Calculated properties

When AgNiZn2 (P4/mmm) is calculated with hybrid DFT (HSE06), the E_f is -0.07 eV/atom.
When RbCdIrCl₆ (P312, No. 149) is calculated with DFT (LDA), the E_f is -1.21 eV/atom.
We ran LAK on Ti₂W₂C₃ (I4/mmm, No. 139) (remark: doubtful: it includes the strain energy of another functional's geometry) and found that its E_f is -0.35 eV/atom.
When BeZn₃Se₄ (P4̄3m, No. 215) is calculated with DFT (LDA) (remark: doubtful: it includes the strain energy of another functional's geometry), the E_f is -0.68 eV/atom.
We ran DFT (r2SCAN) on CaAuB (P6̄m2, No. 187) and found that its E_f is -0.17 eV/atom.
We ran hybrid DFT (HSE06) on Ni₂CuSb (Fm3̄m, No. 225) and found that its E_f is -0.19 eV/atom.
When Zr₃TaV₄Ge₄ (I4mm, No. 107) is calculated with DFT (LDA) (remark: doubtful: it includes the strain energy of another functional's geometry), the E_f is -0.65 eV/atom.
We ran DFT-PBEsol on AlGa4N4P (Cm) and found that its E_f is -0.58 eV/atom.
When BiSbSeTe2 (P2/m) is calculated with PET-OMat-S+D3(BJ) (machine-learned potential), the E_f is -0.25 eV/atom.
When La₂Ti₄PdRh₃ (Amm2, No. 38) is calculated with optB88-vdW (remark: doubtful: it includes the strain energy of another functional's geometry), the E_f is -0.66 eV/atom.
When CsRb₂KH₄ (Cmmm, No. 65) is calculated with RPA@r2SCAN, the E_f is -0.28 eV/atom.
When PdIn₂ (P4/nmm, No. 129) is calculated with DFT-PBEsol, the E_f is -0.27 eV/atom.
When Al2SnGeSe3S (Cm) is calculated with PET-MAD-S 1.6 (machine-learned potential), the E_f is -0.67 eV/atom.
When Sn₄SSeTe₂ (Pm, No. 6) is calculated with rVV10, the E_f is -0.39 eV/atom.
When AgZnInS₃ (Cm, No. 8) is calculated with r2SCAN+D4 (remark: doubtful: it includes the strain energy of another functional's geometry), the E_f is -0.73 eV/atom.
When BaCaZn (P4/nmm, No. 129) is calculated with hybrid DFT (HSE06), the E_f is -0.10 eV/atom.
We ran PET-OMat-S (machine-learned potential) on La₂Cu₂GeSn (P6̄m2, No. 187) and found that its E_f is -0.62 eV/atom.
We ran RPA@r2SCAN on NbIn₂ (P4/mmm, No. 123) and found that its E_f is -0.06 eV/atom.
When Ca₄ClF₇ (Pm, No. 6) is calculated with BLYP+D3, the E_f is -4.05 eV/atom.
We ran PET-MAD-S 1.6 (machine-learned potential) on CaInAlTe4 (P4/nbm) and found that its E_f is -0.90 eV/atom.
We ran OFR2 on Y2RuMg (P4/mmm) and found that its E_f is -0.27 eV/atom.
We ran DFT (LDA) on In3Al2P2As3 (R3m) (remark: doubtful: it includes the strain energy of another functional's geometry) and found that its E_f is -0.30 eV/atom.
We ran MS-B86bl on ZnHg₃SeTe₃ (R3m, No. 160) and found that its E_f is -0.26 eV/atom.
When Zn₂Ge₂P₃As (C2, No. 5) is calculated with DFT (LDA), the E_f is -0.11 eV/atom.